Computed values

1. BaCaAg2Sn2 (Imm2), -0.75% biaxial strain in the (100) plane: MACE-MPA-0 (machine-learned potential) energy relative to the unstrained cell 0.557 meV/atom, mean in-plane stress, positive in tension -0.419 GPa
2. TiPtSi (F-43m): r²SCAN shear modulus (Hill average) 77.62 GPa, Young's modulus (Hill average) 203.6 GPa, elastic constant C11 251.5 GPa, elastic constant C12 144.8 GPa, elastic constant C44 99.76 GPa, highest zone-centre vibration of the computed cell 374.2 cm⁻¹